Calculated properties

crystal  case  theory  density of states within about 0.2 eV of the Fermi energy [states/eV per atom]
MnP-type PdSi  P = 1.5 GPa  WC  0.236